Simulation summary

| crystal | functional | electric field gradient (EFG) V_zz at titanium nuclei [×10²¹ V/m²] | asymmetry parameter of the electric field gradient at Ti | magnitude of e²qQ/h at the Ti site [MHz] | position of the highest-frequency peak in the titanium NQR spectrum [MHz] | electric field gradient (EFG) V_zz at oxygen nuclei [×10²¹ V/m²] | asymmetry parameter of the electric field gradient at O |
|---|---|---|---|---|---|---|---|
| eta-Ti₃Cu₃O | DFT (r2SCAN) | -1.44 | 0.49 | 8.62 | 1.80 | -0.62 | 0.00 |